{"compound": "initially clean Si(100)-p(2×2) with buckled dimers after adsorption of 13.5 I atoms per nm²", "system": "reaction 1/2 I2(g) → I(surface), 1.18 nm² surface cell", "method": "RPA@PBEsol//r2SCAN+rVV10", "remark": "r2SCAN+rVV10 missed its lab check on metals; a rebuilt layer, which a real surface needn't reach", "average ΔE of reaction over the coverage range from zero to the present coverage [eV]": -0.95}